{"compound": "non-crystalline InGaZnO4 formed by cooling at 270 kelvin per picosecond", "system": "Zn atom (bonded to 4 O; 2.55 Å from the defect) at interstitial H (charge -1; as a hydroxyl; nearest metals Zn at 2.5 Å, Ga at 2.6 Å, Zn at 2.6 Å, Ga at 2.8 Å and In at 2.8 Å)", "method": "HSE06 on r2SCAN geometries", "remark": "such values missed their lab check; a learned potential made the glass; it may ionize in a larger cell; metals trap two of the electrons, and in HSE06 such forms are almost never as stable as charge +1", "⁶⁷Zn quadrupole coupling constant (C_Q) [MHz]": -14.9}
{"compound": "amorphous In-Ga-Zn oxide (In:Ga:Zn = 1:1:2)", "system": "Zn atom (bonded to 4 O; 3.26 Å from the defect) at an O vacancy holding one H (charge +1; as H on metal; the missing O was bonded to 1 Ga and 2 Zn; nearest metals Ga at 1.8 Å, Zn at 2.0 Å, Zn at 2.5 Å, Zn at 3.5 Å and Zn at 3.7 Å)", "method": "HSE06 on r2SCAN geometries", "remark": "such values missed their lab check; a learned potential made the glass", "⁶⁷Zn quadrupole coupling constant (C_Q) [MHz]": 14.7}
{"compound": "amorphous In-Zn oxide (In:Zn = 1:3)", "system": "Zn atom (bonded to 4 O; 3.35 Å from the defect) (the lower in coupling of 2 such) at an O vacancy (charge +2; the missing O was bonded to 1 In and 3 Zn; nearest metals Zn at 1.7 Å, In at 2.0 Å, Zn at 2.6 Å, Zn at 3.1 Å and Zn at 3.2 Å)", "method": "HSE06 on r2SCAN geometries", "remark": "such values missed their lab check; a learned potential made the glass", "⁶⁷Zn quadrupole coupling constant (C_Q) [MHz]": 16.0}
{"compound": "amorphous In-Zn mixed oxide with a molar In-to-Zn ratio of 5:1", "system": "Zn atom (bonded to 4 O; 3.54 Å from the defect) at interstitial H (charge +1; as a hydroxyl; nearest metals Zn at 2.6 Å, In at 2.7 Å, Zn at 2.8 Å, In at 2.9 Å and In at 3.2 Å)", "method": "HSE06 on r2SCAN geometries", "remark": "such values missed their lab check; a learned potential made the glass; the sign means little, as η is near 1", "⁶⁷Zn quadrupole coupling constant (C_Q) [MHz]": 10.5}
{"compound": "amorphous In-Ga-Zn oxide (In:Ga:Zn = 5:1:3)", "system": "Zn atom (bonded to 5 O; to 4 O without the defect; 2.63 Å from the defect) at interstitial H (charge -1; as a hydroxyl; nearest metals Zn at 2.5 Å, Zn at 2.6 Å, Zn at 2.6 Å, In at 2.9 Å and In at 2.9 Å)", "method": "HSE06 on r2SCAN geometries", "remark": "such values missed their lab check; a learned potential made the glass; metals trap two of the electrons, and in HSE06 such forms are almost never as stable as charge +1; includes a lasting rearrangement of the glass; the sign means little, as η is near 1", "⁶⁷Zn quadrupole coupling constant (C_Q) [MHz]": -8.1}
{"compound": "amorphous In-Ga-Zn-O (In:Ga:Zn = 2:1:2)", "system": "Zn atom (bonded to 4 O; 3.95 Å from the defect) at interstitial H (charge +1; as a hydroxyl; nearest metals Zn at 2.5 Å, Zn at 2.6 Å, In at 2.8 Å, Zn at 2.9 Å and Zn at 3.0 Å)", "method": "HSE06 on r2SCAN geometries", "remark": "such values missed their lab check; a learned potential made the glass", "⁶⁷Zn quadrupole coupling constant (C_Q) [MHz]": 22.0}
{"compound": "amorphous Ga-Zn mixed oxide with a molar Ga-to-Zn ratio of 1:5", "system": "Zn atom (bonded to 4 O; 3.77 Å from the defect) (the lower in coupling of 2 such) at an O vacancy (charge 0; the missing O was bonded to 4 Zn; nearest metals Zn at 1.6 Å, Zn at 1.7 Å, Zn at 1.7 Å, Zn at 1.9 Å and Zn at 3.7 Å)", "method": "LAK on r2SCAN geometries", "remark": "such values missed their lab check; a learned potential made the glass", "⁶⁷Zn quadrupole coupling constant (C_Q) [MHz]": -34.8}
{"compound": "amorphous In-Ga-Zn oxide (In:Ga:Zn = 1:3:2)", "system": "Zn atom (bonded to 4 O; to 5 O without the defect; 3.99 Å from the defect) at an O vacancy (charge 0; the missing O was bonded to 2 In and 1 Ga; nearest metals Ga at 1.6 Å, In at 1.7 Å, In at 2.2 Å, Zn at 2.7 Å and Ga at 2.7 Å)", "method": "r²SCAN", "remark": "such values missed their lab check; a learned potential made the glass", "⁶⁷Zn quadrupole coupling constant (C_Q) [MHz]": -23.4, "asymmetry parameter of the nuclear quadrupole interaction": 0.60}